Computed values

## cubic BP (space group F-43m), Ca substituting for B at the (111) coherent twin boundary, a rotation twin, charge -1
r2SCAN (VASP) results
closest calcium–phosphorus contact at the position nearest the plane of the fault: 2.428 angstrom
off-center displacement of Ca at the site closest to the fault plane: 0.63 angstrom
minimum Ca–P distance far from the fault plane: 2.436 angstrom
Ca off-site displacement (far from the fault plane): 0.68 angstrom